| Compound | Space group | Case | Method | Remark | Result |
|---|---|---|---|---|---|
| clean W(110) vs. a-Si$_3$N$_4$ bearing 4.3 NH$_2$/nm² and 4.3 NH/nm² | - | initial uptake of MoOF4 after the inhibitor bis(dimethylamino)dimethylsilane (100 Pa; a layer with a one-molecule gap in each cell wherever it stays), p$_{precursor}$ = 10 Pa | transition-state theory on optB88-vdW//r²SCAN+rVV10 (no better than guessing on published processes) | r2SCAN+rVV10 missed its lab check on sticking probabilities; first steps on ideal surfaces, not a film's selectivity; one patch of a glass that a learned potential made; the slab has a lower form; this approach missed its lab check on selectivity; uptake on W(110) may be too high | log10 of the ratio of the uptake rate on W(110) to that on Si$_3$N$_4$ at 250 °C 0.0; log10 of the ratio of the uptake rate on W(110) to that on Si$_3$N$_4$ at 400 °C 0.0; log10 of the ratio of the uptake rate on W(110) to that on Si$_3$N$_4$ at 550 °C 0.0 |
| isolated neutral Ne–Cl atom pair | - | lowest-energy electronic solution found, classical scattering integral over the repulsive part of the pair potential, Cl impact on Ne at rest, energy as E$_{lab}$ | scalar-relativistic r²SCAN | not checked against measurements | nuclear stopping cross-section S$_n$(E) at E = 276 eV 294 eV Å²; nuclear stopping cross-section S$_n$(E) at E = 827 eV 502 eV Å²; nuclear stopping cross-section S$_n$(E) at E = 2757 eV 766 eV Å²; nuclear stopping cross-section S$_n$(E) at E = 8270 eV 910 eV Å² |
| an O vacancy holding one H in amorphous In-Ga-Zn oxide (In:Ga:Zn = 1:3:6) | - | charge 0, with H bonded to In at 1.76 Å, Zn at 1.91 Å, and 2.34 Å from the nearest O | DFT (r2SCAN) | a learned potential made the glass | net Bader charge of H -0.39 e |
| bare RuAl(110) | - | F atom (in CF; bonded to C) of reacted CF3 (split into CF (on Ru) and 2 × F (on Al and Ru)), coverage 1.00 per nm² | r²SCAN on r²SCAN+rVV10 geometries | other products may be lower | atoms-in-molecules (AIM) charge on F in the ground state -0.66 e; QTAIM charge of F in the presence of the core hole, including the hole's charge 0.01 e; core-hole-induced increase in the adsorbate's Bader electron count (overestimates CT) 0.89 |
| a Si dangling bond (backed by two Si and one O) near the interface of HfO2/SiO2 on Si(001) | - | 0.5 Å into the Si from interface 4, the lower (001) face of Si against SiO2, total charge 0, reaction: Si-H + NH3 → Si-NH2 + H2 | RPBE | one path at one site in one model; the products have a lower arrangement; not checked against measurements | FS energy vs. lone neutral passivated center and NH$_3$(g) 0.82 eV |
| amorphous phase of In-Ga-Zn-O with 2:1:2 cation stoichiometry | - | O atom (bonded to 2 In and 2 Ga; 3.18 Å from the defect) at interstitial H (charge -1; as a hydroxyl; nearest metals Zn at 2.4 Å, Ga at 2.5 Å, Ga at 2.6 Å, In at 2.8 Å and Ga at 2.8 Å) | DFT (r2SCAN) | such values missed their lab check; a learned potential made the glass; the structure isn't a minimum in HSE06; it may ionize in a larger cell; metals trap two of the electrons, and in HSE06 such forms are almost never as stable as charge +1; includes a lasting rearrangement of the glass | ¹⁷O C_Q -2.32 MHz; electric field gradient asymmetry parameter 0.79 |
| amorphous In-Zn-O with In:Zn = 1:1 | - | In atom (neighbours O at 2.08, 2.10, 2.13, 2.17 and 2.21 Å; nearest metal In at 3.23 Å; 4.84 Å from the defect) at an O vacancy (charge +1; the missing O was bonded to 2 In and 1 Zn; nearest metals In at 2.0 Å, Zn at 2.1 Å, In at 2.3 Å, In at 3.1 Å and Zn at 3.8 Å) | DFT (r2SCAN) | not checked against measurements; a learned potential made the glass; it may ionize in a larger cell; this method's Ga and In couplings were 30 to 70% too small in two measured radicals; the isotropic part lacks core polarization; this form is never the stable one in HSE06 | ¹¹⁵In hyperfine tensor average (A$_{xx}$ + A$_{yy}$ + A$_{zz}$)/3 64.2 MHz; A$_{min}$(¹¹⁵In) (hyperfine principal value of smallest magnitude) 61.5 MHz; ¹¹⁵In A-tensor principal value (middle by absolute value) 62.5 MHz; ¹¹⁵In hyperfine coupling tensor principal component (largest in magnitude) 68.6 MHz |
| tantalum nitride | #187 | brittle cleavage parallel to the (0001) crystallographic plane, WC-type, cleaved between atomic layers 1.44 Å apart to give Ta- and N-terminated surfaces | PBEsol on rescaled r²SCAN geometries | not checked against measurements; may be of another magnetic state | relaxed W$_{sep}$ (1×1 cell, total for the two surfaces) 8.33 J m⁻²; sum of the unrelaxed surface energies of the two cleavage faces (γ$_1$ + γ$_2$) 11.45 J m⁻²; ideal cleavage strength (rigid separation, estimated at the opening where the r2SCAN stress peaks) 91.6 GPa |
| bare AlN(10-10) | - | Cl atom (bonded to Zr, and to Al of the surface; one of 4 alike) of intact adsorbed ZrCl4, coverage 1.08 per nm² | r²SCAN ΔSCF on r²SCAN+rVV10 geometries | its lab check passed, but had no case like this | Cl 2p3/2 XPS peak position on a binding-energy scale zeroed at the adsorbate-free surface's vacuum level and calibrated with one measured line 204.40 eV |
| BuSH adsorbed on bare Mo(110) | - | intact molecule, surface coverage 0.89 nm^-2 | rev-vdW-DF2 | the same calculation in r2SCAN+rVV10 missed its lab check; at best metastable, as a reacted form is lower in r2SCAN+rVV10 | binding energy to the surface (negative if bound) -1.86 eV |
| Mg$_2$Rh | #139 | r2SCAN lattice parameters and atomic positions | r²SCAN + SOC + Boltzmann transport with a constant mean free path | the same calculation in r2SCAN missed its lab check | ordinary Hall coefficient for B ∥ a and ω$_{cτ}$ ≪ 1 at 295 K (R$_H$ < 0 for electrons) 0.641 ×10⁻¹⁰ m³/C; ordinary Hall coefficient R$_0$ in the low-field limit (T = 295 K, H ∥ c, negative for electrons) 3.55 ×10⁻¹⁰ m³/C; ordinary Hall effect (OHE) coefficient averaged over orientations at 295 K (weak field, negative for electrons) 1.61 ×10⁻¹⁰ m³/C |
| a-InGaZnO$_4$ | - | O atom (bonded to 2 In and 1 Ga; 3.15 Å from the defect) at an O vacancy (charge 0; the missing O was bonded to 2 In and 1 Ga; nearest metals In at 1.4 Å, Ga at 1.7 Å, In at 2.2 Å, Ga at 3.7 Å and Ga at 3.7 Å) | HSE06 on r²SCAN geometries | such values missed their lab check; a learned potential made the glass | ¹⁷O C_Q 2.65 MHz |
| monoclinic zirconia | - | Ca-on-Zr substitution (CaZr), lowest-energy configuration for each charge state | hybrid DFT (HSE06) | not checked against measurements | change in charged-state formation energy at E$_F$ = VBM, q = -2, hydrostatic ΔV/V = -1.5% 163 meV; change in charged-state formation energy at E$_F$ = VBM, q = -2, hydrostatic ΔV/V = +1.5% -142 meV; change in defect formation energy at -2% biaxial strain in the (001) plane for charge state -2, with the Fermi level at the VBM 493 meV; change in defect formation energy at +2% biaxial strain in the (001) plane for charge state -2, with the Fermi level at the VBM -397 meV; ΔE$_f$ (q = -2, E$_F$ = E$_{VBM}$) at -1% strain under uniaxial stress along [100] 117 meV; ΔE$_f$ (q = -2, E$_F$ = E$_{VBM}$) at +1% strain under uniaxial stress along [100] -118 meV |
| isolated neutral H–K atom pair | - | head-on impact, CM-frame energies, lowest electronic state obtained | scalar-relativistic MP2 | not checked against measurements; less sure, as one determinant describes the pair poorly | turning-point distance for a collision energy of 300 eV 0.2661 angstrom |
| (Ga + Sb)-doped rutile TiO$_2$ (8-f.u. cell, Ti sites substituted with 2 Ga and 2 Sb) | - | lowest arrangement found, stress-free, space group Cmmm | DD-PBE0 on r²SCAN+rVV10 geometries | not checked against measurements | calculated energy band gap 3.3 eV |
| wurtzite-type GaN with zinc substituted on 33.3% and tantalum on 16.7% of the cation sites | - | zero pressure, one Ga$_{24}$Zn$_{16}$Ta$_8$N$_{48}$ SQS, single-domain state | r²SCAN+rVV10 | not checked against measurements | elastic constant C$_{11}$ 281 GPa; elastic constant C$_{12}$ 131 GPa; elastic constant C$_{13}$ 106 GPa; elastic constant C$_{33}$ 253 GPa; elastic constant C$_{44}$ 69 GPa |
| dissociation of adsorbed AlH$_2$ into adsorbed AlH and an adsorbed H atom on Al-terminated γ-TiAl(110) | - | - | harmonic transition-state theory on rev-vdW-DF2 | this method missed its lab check on barriers; no saddle was found on the path | log10 k$_{fwd}$ (s⁻¹) at 200 °C 13.0; log10 k$_{fwd}$ (s⁻¹) at 300 °C 13.1; log10 k$_{fwd}$ (s⁻¹) at 400 °C 13.1; log₁₀(k_−1/s⁻¹), reverse step, per site with θ = 1 for each reacting adsorbate, T = 300 °C 7.9 |
| bare Cu(111) versus amorphous SiO2 with 4.1 OH per nm² | - | initial uptake of tetrakis(tert-butoxo)hafnium after the inhibitor bis(dimethylamino)dimethylsilane (100 Pa; a layer with a one-molecule gap in each cell wherever it stays), precursor at 10 Pa | transition-state theory on optB88-vdW//r²SCAN+rVV10 (no better than guessing on published processes) | r2SCAN+rVV10 missed its lab check on sticking probabilities; first steps on ideal surfaces, not a film's selectivity; one patch of a glass that a learned potential made; the limits are for a further step that takes 1 s or no time; the slab has a lower form; this approach missed its lab check on selectivity; uptake on SiO2 may be too high | lower estimate of log10 of the relative uptake rate, Cu(111) vs. SiO$_2$, at T = 250 °C -3.2; lower estimate of log10 of the relative uptake rate, Cu(111) vs. SiO$_2$, at T = 350 °C -4.4; upper limit of the log10 uptake-rate ratio Cu(111)/SiO$_2$ at 250 °C -0.2; upper limit of the log10 uptake-rate ratio Cu(111)/SiO$_2$ at 350 °C 0.0 |
| amorphous phase of In-Ga-Zn-O with 1:2:1 cation stoichiometry | - | O atom (bonded to 1 In and 2 Ga; 2.57 Å from the defect) at an O vacancy holding two H (charge 0; as two H on metals; the missing O was bonded to 1 In, 2 Ga and 1 Zn; nearest metals Zn at 1.9 Å, Ga at 2.0 Å, In at 2.2 Å, Ga at 3.0 Å and Ga at 3.2 Å) | LAK on r²SCAN geometries | such values missed their lab check; a learned potential made the glass; includes a lasting rearrangement of the glass | ¹⁷O C_Q 4.64 MHz |
| amorphous SiO$_2$ surface bearing 4.1 OH groups per nm² | - | reaction [CHO2]* + MoO2Cl2 → Cl* + [CHO2]MoO2Cl at a full inhibitor layer of HCOOH (bound by HCOOH + OH* → CHO2* + H2O; 4.1 per nm²), A = 1.45 nm² per cell | ωB97M-V//r²SCAN+rVV10 | not checked against measurements; one patch of a glass that a learned potential made; the slab has a lower form | reaction energy with the products still adsorbed, referenced to the separated reactants -0.27 eV; overall energy change of reaction from isolated reactants to isolated products 0.38 eV |
| the gas-phase reaction Pt(CO)3(PF3) → Pt(CO)3 + PF3 | - | - | a collision-limit estimate on CCSD(T)//PBE0-D3(BJ) | not checked against measurements | log10 of an upper bound on the high-pressure rate constant in s⁻¹ at 200 °C 10.3; log10 of an upper bound on the high-pressure rate constant in s⁻¹ at 300 °C 11.8; log10 of an upper bound on the high-pressure rate constant in s⁻¹ at 400 °C 12.8 |
| hafnium vacancy in free-standing single-layer 1T-HfS$_2$ | - | - | hybrid DFT (HSE06) | the same atoms are lower as another defect; one charge is never the lowest in HSE06 (negative U); such values missed their lab check | E(2+/1+) - E$_{VBM}$ 0.57 eV; E$_{CBM}$ - E(2+/1+) 1.61 eV; position of the +2/+1 defect transition level relative to E$_{vac}$ -6.49 eV |
| zinc selenide | #216 | coherent twin interface on the (111) plane, twin of rotation type, equibiaxial in-plane tensile strain of 2% | DFT (r2SCAN) | not checked against measurements | planar fault energy 11.8 mJ/m² |
| gas-phase dissociation GaMe2(NHtBu) → GaMe2 + NHtBu | - | - | PBE0-D3(BJ)//ωB97X-D3(BJ) | not checked against measurements | bond dissociation energy (BDE) at 0 K 3.55 eV |
| gas-phase reaction HfCp2Me2 + H2O → HfCp2Me(OH) + CH4 | - | - | transition-state theory on CCSD(T)//PBE0-D3(BJ) | not checked against measurements; the barrier from the reactants' complex may be much higher | log10 of the reaction frequency per molecule (s⁻¹) in 100 Pa of co-reactant at 200 °C -2.7; log10 of the reaction frequency per molecule (s⁻¹) in 100 Pa of co-reactant at 300 °C -2.0; log10 of the reaction frequency per molecule (s⁻¹) in 100 Pa of co-reactant at 400 °C -1.4 |
| bare Co(0001) | - | reaction CoCp2 → C10H9Co* + H* (by C-H scission; CoCp2 = bis(cyclopentadienyl)cobalt) at a full inhibitor layer of acetylacetone (enol) (bound by Hacac → C5H7O2* + ½ H2; 2.7 per nm²), 1.47 nm² cell | optB88-vdW//r²SCAN+rVV10 | not checked against measurements; its electronic state is in doubt; the inhibitors move aside, over an unknown barrier | reaction energy with the products still adsorbed, referenced to the separated reactants 0.10 eV |
| m-phase HfO$_2$ (P21/c) with a titanium content of 25% of all cations | - | fully relaxed Hf$_{24}$Ti$_8$O$_{64}$ supercell, one special quasi-random structure | DFT (PBEsol) | not checked against measurements | shortest lattice parameter of the pseudocubic cell 5.021 angstrom; length of the middle pseudocubic axis 5.108 angstrom; longest cell edge in the pseudocubic setting 5.225 angstrom |
| polycrystalline MnP-type NiSi interconnect line with no liner | - | trench twice as deep as wide, 295 K, diffuse (p = 0) walls, grain length equal to conductor width | LAK + a Boltzmann-Landauer line model | not checked against measurements; some of the line model's inputs missed their lab checks; the grain boundaries' resistance may not be converged; the grain boundaries' resistance may depend on the cell | line resistance per unit length at 8 nm trench width 3880 Ω/μm; line resistance per unit length at 10 nm trench width 2090 Ω/μm; line resistance per unit length at 15 nm trench width 692 Ω/μm; line resistance per unit length at 20 nm trench width 323 Ω/μm; line resistance per unit length at 50 nm trench width 32.8 Ω/μm |
| interstitial hydrogen in amorphous gallium zinc oxide (Ga:Zn = 1:1) | - | 162-atom model no. 2 | HSE06 (relaxed in HSE06) | a learned potential made the glass; the activation energy is too high, to judge by measurements | activation energy for long-range migration out of the deepest trap site, charge +1 1.31 eV |
| the gas-phase dissociative electron attachment e⁻ + iPrOH → iPr⁻ + OH | - | parent molecule: isopropanol | B2GP-PLYP-D3(BJ)//ωB97X-D3(BJ) | not checked against measurements | thermodynamic threshold energy at 0 K 4.27 eV |
| oxygen vacancy in amorphous In–Ga–O (In:Ga = 3:1) | - | mean over samples | r²SCAN + transition-state theory | a learned potential made the glass; not checked against measurements | log₁₀(D / cm² s⁻¹) in charge state +2 at 100 °C -20.1; log₁₀(D / cm² s⁻¹) in charge state +2 at 200 °C -16.1; log₁₀(D / cm² s⁻¹) in charge state +2 at 300 °C -13.5; log₁₀(D / cm² s⁻¹) in charge state +2 at 400 °C -11.7 |
| 4H-SiC | P63mc | O on C's site next to O on C's site, 4H polytype, charge +1, spin 1/2, on the hexagonal site of C and the hexagonal site of C, about C1 symmetry, nucleus: Si with 4 C at 1.87 to 1.88 Å, 3.01 Å from the atom with the most spin | hybrid DFT (HSE06) | this charge is never the stable one; the isotropic part lacks core polarization | weakest principal silicon-29 hyperfine coupling -33.2 MHz; median-magnitude eigenvalue of A(²⁹Si) -34.4 MHz; ²⁹Si A-tensor eigenvalue of greatest magnitude -44.7 MHz |